Relaxed structures from a DFT study of these cases, among others:
- HfCl4 adsorbed on a full inhibitor layer of butylphosphonic acid (bound by BuPO3H2 → PC4H10O3* + H*; 2.8 per nm²) on wurtzite CoO(0001) with 5.7 bridging OH per nm² (a model of cobalt's native oxide)
- the reaction HfCl4 → HfCl3* + Cl* at a full inhibitor layer of butylphosphonic acid (bound by BuPO3H2 → PC4H10O3* + H*; 2.8 per nm²) on wurtzite CoO(0001) with 5.7 bridging OH per nm² (a model of cobalt's native oxide)
- the reaction [C4H9O3P]H* + HfCl4 → [C4H9O3P]HfCl3* + HCl at a full inhibitor layer of butylphosphonic acid (bound by BuPO3H2 → PC4H10O3* + H*; 2.8 per nm²) on wurtzite CoO(0001) with 5.7 bridging OH per nm² (a model of cobalt's native oxide)
- the reaction HfCl4 → HfCl4* (between the inhibitors) at a full inhibitor layer of butylphosphonic acid (bound by BuPO3H2 → PC4H10O3* + H*; 2.8 per nm²) on wurtzite CoO(0001) with 5.7 bridging OH per nm² (a model of cobalt's native oxide)
- the reaction O-H* + HfCl4 → O-HfCl3* + HCl at a full inhibitor layer of butylphosphonic acid (bound by BuPO3H2 → PC4H10O3* + H*; 2.8 per nm²) on wurtzite CoO(0001) with 5.7 bridging OH per nm² (a model of cobalt's native oxide)
- HfCl4 adsorbed on a full inhibitor layer of butylphosphonic acid (bound by BuPO3H2 → PC4H10O3* + H*; 2.8 per nm²), less one molecule per cell, on wurtzite CoO(0001) with 5.7 bridging OH per nm² (a model of cobalt's native oxide)
- the reaction [C4H9O3P]* + HfCl4 → Cl* + [C4H9O3P]HfCl3* at a full inhibitor layer of butylphosphonic acid (bound by BuPO3H2 → PC4H10O3* + H*; 2.8 per nm²), less one molecule per cell, on wurtzite CoO(0001) with 5.7 bridging OH per nm² (a model of cobalt's native oxide)
- the reaction O-H* + HfCl4 → O-HfCl3* + HCl at a full inhibitor layer of butylphosphonic acid (bound by BuPO3H2 → PC4H10O3* + H*; 2.8 per nm²), less one molecule per cell, on wurtzite CoO(0001) with 5.7 bridging OH per nm² (a model of cobalt's native oxide)

They can include metastable forms and reference structures, such as a clean host or a free molecule. Learned potentials proposed many of the starting structures, and made any amorphous part.

A slab (C16Cl4Co48H60HfO68P4), relaxed in r2SCAN+rVV10 with the first 40 atoms held:
201
Lattice="12.7368 0 0 -6.3684 11.0304 0 0 0 27.5" pbc="T T F"
H 1.754 0.906 6
H 8.122 0.905 6.001
H 0.161 3.662 6
H 6.529 3.664 6.001
H -1.429 6.42 6.001
H 4.937 6.42 6
H -3.023 9.176 6.001
H 3.343 9.177 6.001
O 1.616 0.841 6.953
O 7.983 0.842 6.953
O 4.662 0.851 7.036
O 11.029 0.853 7.035
O 0.023 3.599 6.952
O 3.07 3.609 7.035
O 6.391 3.6 6.953
O 9.437 3.61 7.036
O -1.568 6.356 6.953
O 1.477 6.366 7.035
O 4.799 6.357 6.953
O 7.845 6.368 7.035
O -3.161 9.113 6.953
O -0.115 9.124 7.035
O 3.206 9.114 6.953
O 6.253 9.125 7.036
Co -0.131 1.685 7.573
Co 6.237 1.686 7.574
Co -1.722 4.443 7.574
Co 4.645 4.444 7.574
Co -3.314 7.199 7.574
Co 3.053 7.201 7.574
Co -4.906 9.958 7.574
Co 1.461 9.959 7.574
Co 3.227 1.888 7.74
Co 9.595 1.89 7.74
Co 1.635 4.645 7.739
Co 8.002 4.647 7.74
Co 0.044 7.403 7.741
Co 6.411 7.405 7.739
Co -1.549 10.16 7.74
Co 4.818 10.162 7.739
O -0.021 1.845 9.527
O 6.359 1.851 9.529
O -1.629 4.576 9.532
O -3.224 7.325 9.525
O 3.133 7.35 9.54
O -4.812 10.101 9.537
O 1.544 10.124 9.547
O 4.729 4.582 9.556
O 3.127 1.84 9.68
O 9.496 1.825 9.674
O 1.528 4.562 9.674
O 7.912 4.562 9.683
O -0.045 7.312 9.668
O 6.286 7.336 9.676
O -1.623 10.067 9.673
O 4.722 10.078 9.669
Co 1.518 0.895 10.243
Co 4.767 0.924 10.192
Co 11.131 0.925 10.224
Co 7.918 6.431 10.242
Co -3.251 9.145 10.211
Co 3.1 9.168 10.242
Co 7.895 0.907 10.283
Co -0.082 3.656 10.307
Co 3.134 3.699 10.325
Co 6.296 3.656 10.276
Co 9.547 3.682 10.31
Co -1.653 6.389 10.258
Co 1.56 6.412 10.31
Co 4.679 6.404 10.259
Co -0.007 9.153 10.294
Co 6.341 9.194 10.278
O 4.766 0.915 12.126
O 1.588 0.827 12.21
O 11.112 0.909 12.156
O -0.061 3.59 12.231
O 6.333 3.613 12.249
O -1.659 6.391 12.18
O 1.576 6.408 12.224
O 4.714 6.387 12.24
O 7.833 6.446 12.187
O -3.193 9.094 12.168
O -0.012 9.123 12.241
O 3.152 9.197 12.209
O 6.314 9.215 12.236
O 7.957 0.957 12.259
O 3.104 3.702 12.288
O 9.51 3.692 12.254
Co -1.614 10.092 12.718
Co 0.003 1.787 12.811
Co 3.16 1.822 12.767
Co 7.912 4.606 12.835
Co -3.234 7.26 12.805
Co 3.124 7.337 12.83
Co 6.28 7.367 12.844
Co -4.76 10.028 12.816
Co 1.556 10.132 12.806
Co 6.338 1.798 12.909
Co 9.578 1.876 12.889
Co 4.737 4.551 12.873
Co 4.716 10.135 12.853
Co -0.062 7.289 13.047
Co -1.613 4.595 13.084
Co 1.514 4.583 13.097
O -0.014 5.509 14.035
O 3.406 1.67 14.741
O 2.673 7.66 14.716
O -1.887 10.435 14.682
O -0.157 1.543 14.779
O 5.939 1.487 14.828
O 10.032 1.543 14.78
O 5.134 4.506 14.841
O 7.804 5.003 14.797
O -3.367 7.017 14.796
O 6.184 7.853 14.809
O -4.416 9.642 14.785
O 1.303 9.997 14.791
O -2.434 4.658 14.908
O -0.806 7.957 14.912
H -3.478 9.944 14.901
O 4.912 10.371 14.857
O 1.687 3.616 14.973
H 6.104 4.572 14.995
H -0.094 5.498 14.992
H -1.711 7.58 15.024
H -4.377 8.68 14.968
H 5.946 8.792 14.955
H -0.917 8.924 15.011
H 1.796 9.183 15.016
H 0.906 3.039 15.103
H 2.444 2.991 15.069
P 4.603 0.851 15.237
P 11.31 0.848 15.281
P 9.151 5.557 15.318
H 4.736 5.228 15.401
H 5.586 7.321 15.406
H 1.526 10.718 15.452
H 8.764 1.391 15.925
H 7.229 1.386 16.005
P 3.178 7.454 16.144
H 4.008 9.452 16.068
O 4.384 6.553 16.25
O 8.02 1.007 16.44
H 0.913 7.415 16.73
O 3.515 8.897 16.725
H 1.667 5.832 16.856
C 4.517 0.696 17.03
H 6.521 5.769 17.028
C 11.269 0.875 17.072
C 9.159 5.654 17.123
C 1.793 6.889 17.12
H 10.741 2.975 17.154
H -1.802 9.584 17.192
H -0.207 10.322 17.172
H 3.457 0.744 17.303
H 8.13 3.744 17.27
H 12.076 0.229 17.43
H 10.328 0.401 17.368
H -2.537 5.473 17.404
H -3.806 6.684 17.409
H 4.997 1.578 17.459
H -0.336 2.633 17.611
C -1.223 10.435 17.567
C 11.371 2.266 17.702
H 5.627 3.547 17.686
C 8.202 4.687 17.825
Cl 7.422 9.098 17.767
C 6.82 5.306 17.969
C 5.75 4.337 18.431
H 4.787 4.836 18.546
C 1.894 7.067 18.631
H 6.889 6.138 18.69
H 8.593 4.43 18.815
H -0.237 7.066 18.899
H 2.04 8.126 18.867
H 2.772 6.537 19.017
H 0.506 5.492 19.061
C -1.169 10.381 19.092
H 9.88 2.006 19.216
C 10.953 2.223 19.17
H 7.142 0.292 19.257
C 0.635 6.548 19.317
H 6.018 3.869 19.381
H -1.889 4.38 19.428
H -0.853 9.375 19.389
H 5.801 1.397 19.535
H -2.179 10.517 19.5
C 6.148 0.376 19.702
H 11.455 1.381 19.661
C -1.471 3.503 19.929
H -0.392 3.655 20.006
Hf 7.346 8.535 19.999
Cl -3.634 7.133 20.534
Cl 5.299 7.673 20.616
H 6.239 0.235 20.78
C 0.661 6.717 20.828
H -1.874 3.477 20.943
H 0.746 7.771 21.103
Cl -5.095 10.501 21.16
H 1.513 6.192 21.266
H -0.247 6.323 21.288

A slab (C16Cl4Co48H60HfO68P4), relaxed in r2SCAN+rVV10 with the first 40 atoms held:
201
Lattice="12.7368 0 0 -6.3684 11.0304 0 0 0 27.5" pbc="T T F"
H 1.754 0.906 6
H 8.122 0.905 6.001
H 0.161 3.662 6
H 6.529 3.664 6.001
H -1.429 6.42 6.001
H 4.937 6.42 6
H -3.023 9.176 6.001
H 3.343 9.177 6.001
O 1.616 0.841 6.953
O 7.983 0.842 6.953
O 4.662 0.851 7.036
O 11.029 0.853 7.035
O 0.023 3.599 6.952
O 3.07 3.609 7.035
O 6.391 3.6 6.953
O 9.437 3.61 7.036
O -1.568 6.356 6.953
O 1.477 6.366 7.035
O 4.799 6.357 6.953
O 7.845 6.368 7.035
O -3.161 9.113 6.953
O -0.115 9.124 7.035
O 3.206 9.114 6.953
O 6.253 9.125 7.036
Co -0.131 1.685 7.573
Co 6.237 1.686 7.574
Co -1.722 4.443 7.574
Co 4.645 4.444 7.574
Co -3.314 7.199 7.574
Co 3.053 7.201 7.574
Co -4.906 9.958 7.574
Co 1.461 9.959 7.574
Co 3.227 1.888 7.74
Co 9.595 1.89 7.74
Co 1.635 4.645 7.739
Co 8.002 4.647 7.74
Co 0.044 7.403 7.741
Co 6.411 7.405 7.739
Co -1.549 10.16 7.74
Co 4.818 10.162 7.739
O -0.025 1.855 9.528
O 6.353 1.853 9.528
O -1.653 4.601 9.534
O -3.223 7.342 9.529
O 3.123 7.336 9.542
O -4.797 10.123 9.531
O 1.539 10.109 9.549
O 4.709 4.589 9.555
O 3.122 1.841 9.681
O 9.48 1.855 9.668
O 1.514 4.555 9.67
O 7.908 4.558 9.681
O -0.05 7.333 9.675
O 6.276 7.322 9.666
O -1.592 10.054 9.682
O 4.727 10.086 9.672
Co 4.76 0.915 10.172
Co 11.11 0.948 10.202
Co 7.917 6.43 10.229
Co -3.242 9.164 10.21
Co 3.101 9.159 10.224
Co 6.36 9.184 10.235
Co 1.51 0.908 10.256
Co 7.9 0.903 10.266
Co -0.11 3.675 10.301
Co 3.12 3.699 10.326
Co 6.282 3.667 10.259
Co 9.539 3.698 10.349
Co -1.651 6.409 10.279
Co 1.541 6.404 10.304
Co 4.673 6.406 10.276
Co 0.009 9.15 10.365
O 4.735 0.892 12.114
O 11.06 0.941 12.132
O 1.556 0.867 12.232
O 7.961 0.895 12.225
O -0.14 3.636 12.222
O 6.257 3.634 12.229
O -1.649 6.438 12.209
O 1.52 6.355 12.217
O 7.836 6.439 12.163
O 3.195 9.149 12.193
O -3.193 9.168 12.173
O 6.384 9.173 12.179
O 3.065 3.696 12.291
O 9.504 3.722 12.286
O 4.716 6.412 12.256
O 0.038 9.12 12.332
Co -3.252 7.312 12.732
Co -1.583 10.089 12.743
Co 4.774 10.124 12.705
Co -0.048 1.828 12.771
Co 3.155 1.825 12.775
Co 6.332 1.793 12.775
Co 3.086 7.296 12.812
Co 1.64 10.093 12.849
Co 4.681 4.578 12.882
Co 7.836 4.612 12.898
Co 6.306 7.361 12.903
Co -4.775 10.064 12.855
Co 9.558 1.871 12.982
Co -1.704 4.636 13.132
Co 1.447 4.559 13.094
Co -0.028 7.263 13.141
O -0.114 5.448 14.102
O 8.152 2.898 14.348
O 2.294 7.54 14.586
O 5.328 10.363 14.6
O 3.582 1.725 14.744
O -3.36 7.233 14.749
O 6.117 1.382 14.772
O -0.209 1.731 14.765
O 7.567 5.456 14.773
O 6.12 7.913 14.839
O -4.403 9.789 14.845
O -1.798 10.437 14.756
H 8.902 0.178 14.946
O 10.057 1.203 14.882
H 7.471 2.509 14.928
H 8.825 3.388 14.876
O 1.715 3.585 14.949
O 5.039 4.661 14.875
H 5.88 8.874 14.9
H -3.453 10.043 14.941
O 1.737 10.579 14.87
H 7.33 0.15 14.989
O 9.972 4.771 15.013
H 5.993 4.89 14.989
H -1.721 7.605 15.032
O -0.798 7.958 14.991
H -4.384 8.824 15.012
H 0.955 2.974 15.082
H 2.507 3.014 15.05
H -0.134 5.453 15.062
H -0.936 8.924 15.05
P 11.478 0.717 15.236
P 4.74 0.87 15.245
P 8.94 5.86 15.328
H 4.571 5.379 15.385
H 5.429 7.447 15.385
P 2.775 7.372 16.021
H 2.28 9.451 16.11
O 4.15 6.767 16.181
H 1.549 5.415 16.397
O 2.751 8.817 16.698
H 0.609 6.858 16.81
C 1.586 6.376 16.923
C 11.602 0.527 17.012
C 4.766 0.83 17.036
H 6.761 4.118 16.963
C 8.849 6.122 17.105
H -0.217 10.194 17.053
H -0.078 0.331 17.224
H 6.894 0.725 17.342
H 8.113 6.918 17.268
H 4.676 10.652 17.277
H 3.851 0.325 17.363
H 4.714 1.861 17.397
H -1.184 2.651 17.439
H -2.912 6.532 17.385
C 6.011 0.119 17.574
H 10.016 1.834 17.635
H 9.137 4.049 17.637
C 11.093 1.726 17.807
C 7.044 4.506 17.947
C 8.519 4.896 17.956
H 6.43 5.402 18.1
C 1.933 6.146 18.391
H 0.906 4.263 18.527
H 2.941 5.723 18.463
Cl -4.452 9.661 18.574
H 7.294 2.555 18.867
H 1.963 7.103 18.924
H 5.665 3.219 19.03
C 6.726 3.477 19.022
H 8.813 5.107 18.989
H -0.067 5.643 19
H 1.212 9.429 19.035
C 0.939 5.213 19.075
C -0.402 10.88 19.074
C 11.361 1.574 19.299
Cl 4.807 8.373 19.274
H -1.209 10.171 19.285
H 8.097 0.03 19.435
H -0.292 1.527 19.464
H 10.955 0.613 19.638
H 5.714 0.773 19.605
C 0.926 10.331 19.581
H -1.597 3.671 19.801
H 9.674 2.722 20.028
H 6.981 3.857 20.015
C 10.761 2.7 20.129
Hf 6.855 8.835 20.187
C 1.288 4.959 20.535
H 2.282 4.512 20.624
H 0.884 10.09 20.644
H 0.575 4.283 21.01
Cl 7.745 6.892 21.047
H 1.295 5.892 21.103
H 10.997 2.587 21.189
Cl 6.635 10.364 21.895

A slab (C16Cl4Co48H60HfO68P4), relaxed in r2SCAN+rVV10 with the first 40 atoms held:
201
Lattice="12.7368 0 0 -6.3684 11.0304 0 0 0 27.5" pbc="T T F"
H 1.754 0.906 6
H 8.122 0.905 6.001
H 0.161 3.662 6
H 6.529 3.664 6.001
H -1.429 6.42 6.001
H 4.937 6.42 6
H -3.023 9.176 6.001
H 3.343 9.177 6.001
O 1.616 0.841 6.953
O 7.983 0.842 6.953
O 4.662 0.851 7.036
O 11.029 0.853 7.035
O 0.023 3.599 6.952
O 3.07 3.609 7.035
O 6.391 3.6 6.953
O 9.437 3.61 7.036
O -1.568 6.356 6.953
O 1.477 6.366 7.035
O 4.799 6.357 6.953
O 7.845 6.368 7.035
O -3.161 9.113 6.953
O -0.115 9.124 7.035
O 3.206 9.114 6.953
O 6.253 9.125 7.036
Co -0.131 1.685 7.573
Co 6.237 1.686 7.574
Co -1.722 4.443 7.574
Co 4.645 4.444 7.574
Co -3.314 7.199 7.574
Co 3.053 7.201 7.574
Co -4.906 9.958 7.574
Co 1.461 9.959 7.574
Co 3.227 1.888 7.74
Co 9.595 1.89 7.74
Co 1.635 4.645 7.739
Co 8.002 4.647 7.74
Co 0.044 7.403 7.741
Co 6.411 7.405 7.739
Co -1.549 10.16 7.74
Co 4.818 10.162 7.739
O 6.363 1.848 9.525
O -0.031 1.858 9.526
O -1.653 4.589 9.532
O -3.226 7.341 9.525
O 3.121 7.324 9.548
O -4.798 10.128 9.526
O 4.726 4.579 9.554
O 1.557 10.104 9.55
O 9.484 1.848 9.666
O 3.128 1.858 9.677
O 1.516 4.585 9.681
O 7.916 4.555 9.68
O -0.038 7.316 9.681
O 6.297 7.32 9.668
O -1.609 10.061 9.679
O 4.708 10.073 9.675
Co 1.515 0.918 10.237
Co 4.764 0.926 10.167
Co 11.11 0.938 10.202
Co 7.929 6.418 10.246
Co -3.252 9.158 10.214
Co 6.357 9.188 10.223
Co 7.906 0.901 10.27
Co -0.102 3.678 10.297
Co 3.121 3.716 10.325
Co 6.301 3.657 10.266
Co -1.661 6.401 10.259
Co 4.684 6.403 10.259
Co 3.1 9.135 10.256
Co 0.004 9.154 10.315
Co 9.54 3.687 10.358
Co 1.551 6.418 10.367
O 4.748 0.919 12.104
O 11.055 0.913 12.131
O 1.578 0.891 12.201
O 7.963 0.888 12.227
O -0.12 3.633 12.219
O 6.299 3.604 12.237
O -1.679 6.415 12.187
O 4.741 6.399 12.228
O 7.867 6.413 12.181
O -3.22 9.146 12.175
O 3.162 9.092 12.243
O 6.373 9.185 12.167
O 3.061 3.733 12.288
O 9.496 3.68 12.287
O 1.553 6.436 12.301
O -0.007 9.142 12.28
Co -0.049 1.813 12.746
Co -1.627 10.113 12.707
Co 4.749 10.099 12.707
Co 6.342 1.774 12.836
Co 3.165 1.854 12.767
Co 4.721 4.553 12.827
Co -3.251 7.31 12.806
Co 6.319 7.352 12.837
Co -4.783 10.093 12.827
Co 1.605 10.082 12.798
Co 3.145 7.276 12.947
Co 9.565 1.838 13.01
Co 7.853 4.599 12.953
Co -1.698 4.609 13.107
Co 1.446 4.584 13.115
Co -0.103 7.296 13.051
O -0.117 5.485 14.077
O 8.144 2.863 14.361
O 5.198 10.248 14.635
O -0.19 1.581 14.705
O 3.652 1.804 14.703
O -1.879 10.445 14.701
O 6.142 1.288 14.831
O 5.044 4.75 14.83
O 7.625 5.469 14.847
O -3.248 7.178 14.806
O 6.31 7.972 14.753
O -4.475 9.934 14.824
O 1.755 10.512 14.829
H 8.913 0.124 14.934
O 10.058 1.174 14.92
H 8.849 3.336 14.867
O 1.656 3.547 14.936
O 10.009 4.686 14.919
O 3.283 6.904 14.899
O -0.75 8.035 14.911
H 5.838 8.842 14.92
H -3.497 10.011 14.946
H 7.334 0.056 15.005
H 7.508 2.452 14.974
H 5.982 4.986 15.026
H -0.152 5.437 15.037
H -1.643 7.615 15.032
H -0.962 8.992 14.962
H 0.921 2.905 15.057
H 2.47 3.015 15.065
H 4.496 5.513 15.105
H -4.721 9.039 15.111
P 4.716 0.853 15.247
P 11.471 0.632 15.253
P 9.044 5.799 15.363
H 6.272 7.434 15.555
H 2.317 9.355 15.892
H 0.699 6.97 16.244
P 2.991 7.291 16.341
O 2.862 8.842 16.541
H 1.537 5.468 16.663
H 7.482 3.661 16.776
C 1.473 6.538 16.889
C 11.723 0.472 17.012
C 4.585 0.753 17.026
H -1.06 9.749 17.115
H 6.219 10.842 17.124
H 3.528 0.552 17.231
C 9.093 5.901 17.15
O 4.143 6.867 17.248
H 0.112 2.281 17.33
H 4.807 1.741 17.446
H 9.94 3.955 17.432
H -2.738 6.468 17.379
H 4.501 10.955 17.427
H 8.258 6.513 17.496
H 0.159 10.96 17.483
H 11.123 2.466 17.574
C -0.892 10.697 17.638
C -0.774 1.787 17.746
C 7.829 3.764 17.81
H 8.647 1.751 17.886
C 9.131 4.551 17.861
Cl 6.636 8.334 17.89
H -0.932 7.24 18.045
H -0.613 5.523 18.249
H 7.051 4.328 18.331
C 1.128 6.785 18.359
H 7.007 1.89 18.537
C 7.97 2.394 18.458
C -0.348 6.518 18.629
H 1.36 7.818 18.635
H 9.386 4.723 18.912
H -2.636 8.908 18.876
H 1.748 6.146 18.995
Hf 5.142 6.801 19.048
H -3.341 10.505 19.113
C -1.156 10.478 19.128
C -0.585 1.585 19.244
Cl 4.298 4.566 19.162
H 0.249 0.895 19.412
C -2.517 9.854 19.412
H 8.374 2.485 19.469
H -0.368 9.828 19.521
H 0.556 3.399 19.586
H 5.307 0.4 19.661
H 11.264 1.091 19.655
H -1.181 3.579 19.847
C -0.336 2.897 19.973
C -0.715 6.625 20.1
H -1.784 6.468 20.26
Cl 6.971 6.226 20.447
Cl 3.823 8.153 20.381
H -0.462 7.611 20.497
H -2.642 9.646 20.475
H -0.173 5.883 20.691
H -0.191 2.742 21.043

A slab (C16Co48H60O68P4), relaxed in r2SCAN+rVV10 with the first 40 atoms held:
196
Lattice="12.7368 0 0 -6.3684 11.0304 0 0 0 30" pbc="T T F"
H 1.754 0.906 6
H 8.122 0.905 6.001
H 0.161 3.662 6
H 6.529 3.664 6.001
H -1.429 6.42 6.001
H 4.937 6.42 6
H -3.023 9.176 6.001
H 3.343 9.177 6.001
O 1.616 0.841 6.953
O 7.983 0.842 6.953
O 4.662 0.851 7.036
O 11.029 0.853 7.035
O 0.023 3.599 6.952
O 3.07 3.609 7.035
O 6.391 3.6 6.953
O 9.437 3.61 7.036
O -1.568 6.356 6.953
O 1.477 6.366 7.035
O 4.799 6.357 6.953
O 7.845 6.368 7.035
O -3.161 9.113 6.953
O -0.115 9.124 7.035
O 3.206 9.114 6.953
O 6.253 9.125 7.036
Co -0.131 1.685 7.573
Co 6.237 1.686 7.574
Co -1.722 4.443 7.574
Co 4.645 4.444 7.575
Co -3.314 7.199 7.574
Co 3.053 7.201 7.575
Co -4.906 9.958 7.574
Co 1.461 9.959 7.574
Co 3.227 1.888 7.74
Co 9.595 1.89 7.74
Co 1.635 4.645 7.739
Co 8.002 4.647 7.74
Co 0.044 7.403 7.741
Co 6.411 7.405 7.74
Co -1.549 10.16 7.74
Co 4.818 10.162 7.739
O -0.022 1.856 9.528
O 6.362 1.857 9.529
O -1.65 4.6 9.536
O -3.225 7.338 9.528
O 3.123 7.336 9.539
O -4.8 10.122 9.529
O 1.541 10.119 9.548
O 4.712 4.584 9.556
O 3.129 1.844 9.68
O 9.485 1.855 9.669
O 1.513 4.553 9.671
O 7.908 4.557 9.683
O -0.05 7.335 9.675
O 6.275 7.322 9.665
O -1.589 10.058 9.682
O 4.729 10.087 9.671
Co 1.516 0.909 10.247
Co 4.77 0.921 10.172
Co 11.114 0.949 10.205
Co 7.913 6.429 10.23
Co -3.241 9.164 10.199
Co 3.1 9.161 10.217
Co 6.359 9.182 10.239
Co 7.905 0.909 10.277
Co -0.11 3.671 10.306
Co 3.12 3.701 10.33
Co 6.285 3.666 10.272
Co -1.651 6.409 10.277
Co 1.542 6.404 10.301
Co 4.673 6.402 10.27
Co 9.541 3.698 10.353
Co 0.015 9.155 10.361
O 4.754 0.904 12.113
O 11.073 0.941 12.135
O 1.582 0.86 12.219
O 7.981 0.91 12.237
O -0.145 3.628 12.229
O 6.255 3.621 12.245
O -1.652 6.444 12.206
O 1.518 6.354 12.214
O 4.713 6.398 12.249
O 7.825 6.435 12.164
O 3.194 9.143 12.183
O -3.191 9.163 12.16
O 6.379 9.166 12.184
O 3.061 3.699 12.294
O 9.5 3.725 12.29
O 0.06 9.137 12.328
Co -3.262 7.311 12.721
Co -1.577 10.092 12.709
Co 4.768 10.121 12.703
Co -0.025 1.817 12.762
Co 3.167 1.828 12.777
Co 6.345 1.786 12.812
Co 3.088 7.292 12.806
Co -4.774 10.059 12.841
Co 4.679 4.574 12.896
Co 7.83 4.608 12.901
Co 6.292 7.352 12.909
Co 1.661 10.108 12.859
Co 9.584 1.878 12.996
Co -1.707 4.647 13.131
Co 1.443 4.559 13.096
Co -0.023 7.271 13.123
O -0.114 5.451 14.097
O 8.157 2.88 14.363
O 2.321 7.552 14.58
O 5.252 10.328 14.614
O -0.089 1.627 14.749
O 3.618 1.758 14.741
O -3.409 7.252 14.739
O -1.843 10.438 14.708
O 6.134 1.334 14.825
O 7.552 5.445 14.774
O 6.051 7.883 14.842
O -4.44 9.779 14.837
O 10.142 1.29 14.921
H 8.828 3.378 14.883
O 5.024 4.65 14.891
O -0.851 7.976 14.93
H 5.803 8.842 14.911
H -3.493 10.048 14.928
O 1.813 10.632 14.876
H 7.385 0.173 15.013
H 8.962 0.248 14.954
H 7.489 2.49 14.955
O 1.724 3.611 14.967
O -2.768 4.803 15.001
H 5.974 4.887 15.018
H -1.769 7.611 14.983
H -4.396 8.811 14.989
H -1.002 8.942 14.977
H 0.989 2.966 15.084
H 2.533 3.065 15.067
H -0.125 5.444 15.058
P 11.532 0.699 15.244
P 4.731 0.848 15.246
P 8.919 5.872 15.325
H 4.537 5.348 15.411
H 5.38 7.402 15.398
P 2.767 7.403 16.03
H 2.391 9.507 16.066
O 4.089 6.705 16.234
H 0.525 7.042 16.495
H 1.441 5.536 16.604
O 2.854 8.867 16.655
H 7.367 3.808 16.821
C 1.431 6.588 16.91
C 11.698 0.493 17.016
C 4.659 0.722 17.035
C 8.837 6.122 17.109
H -0.847 9.772 17.069
H 6.222 10.911 17.177
H 3.627 0.446 17.273
H 7.927 6.696 17.321
H 4.474 10.922 17.343
H 6.671 0.028 17.383
H -3.049 6.766 17.353
H 4.832 1.718 17.456
H -0.019 2.32 17.533
H 10.974 2.47 17.478
H 9.768 4.258 17.602
C -0.718 10.725 17.594
C -0.951 1.804 17.791
C 7.65 3.974 17.866
C 8.903 4.839 17.936
H 8.605 2.036 18.047
H 6.809 4.516 18.314
C 1.417 6.721 18.431
H -0.682 7.122 18.542
H 6.929 2.055 18.597
C 7.851 2.636 18.565
H -0.287 5.419 18.635
H 1.699 7.739 18.718
H 2.159 6.053 18.879
H -2.34 8.89 18.914
H 9.092 5.101 18.983
C 0.028 6.41 18.982
C -0.866 10.471 19.093
C 11.715 1.586 19.298
H -3.041 10.467 19.271
H -0.04 9.826 19.409
H 10.762 1.104 19.542
C -2.188 9.816 19.474
H 5.62 0.381 19.642
H -0.24 0.879 19.597
H 8.19 2.776 19.595
H -1.663 3.591 19.818
H 0.081 3.356 19.886
C -0.88 2.878 20.089
C -0.051 6.481 20.499
H -2.212 9.569 20.536
H -1.06 6.27 20.859
H 0.231 7.474 20.859
H 0.625 5.758 20.962
H -0.945 2.703 21.164
